First-principles data

## Hf₃O₈Pb in No. 71
PBEsol0 results
remark: doubtful: the cell and its end members may not have kept one structure
energy of mixing from PbO2 and HfO2 in the P42/mnm structure: 19.34 meV/atom

## HfPb3O8 in Immm
PBEsol results
remark: doubtful: the cell and its end members may not have kept one structure
energy of mixing from PbO2 and HfO2 in the P42/mnm structure: 21.60 meV/atom